| compound | symmetry | case | functional | remark | result |
|---|---|---|---|---|---|
| AlB2-type YB2 | P6/mmm | r2SCAN structure | HSE06 + Boltzmann transport with a constant mean free path | the same calculation in r2SCAN missed its lab check; the mean Hall coefficient's sign depends on the scattering that is assumed | ordinary R_H at 295 K (H ∥ a, low-field limit, negative if electron-like) 0.756 ×10⁻¹⁰ m³/C; normal Hall coefficient at 295 K in a weak magnetic field parallel to c (negative for n-type conduction) -1.20 ×10⁻¹⁰ m³/C; orientationally averaged weak-field ordinary Hall coefficient at 295 K 0.106 ×10⁻¹⁰ m³/C |
| reaction CH₃CHCH₂(a) → CH₃CHCH(a) + H(a) on δ-Ni₂Si(100), Ni termination, b < a < c axis convention | - | - | rev-vdW-DF2 | this method missed its lab check | activation energy from the adsorbed reactant 0.93 eV; E_TS relative to the gas-phase reactant -0.45 eV |